DFT results

r2SCAN+rVV10 gives monoclinic SrSb3 (C2/m, #12) an atomic volume of 32.1 Å3/atom. r2SCAN+U predicts that cubic lanthanum chromite (LaCrO3) (Pm-3m, #221) has a maximum atomic magnetic moment μ_max of 2.31 μ_B, a magnetisation μ0M of 0.00 T and a min(E_non-FM) − EFM of -128 meV per magnetic atom. As measured, LaCrO3 (orthorhombic perovskite, Pnma) has an ordered moment of 2.5 μB (for Cr, neutron diffraction).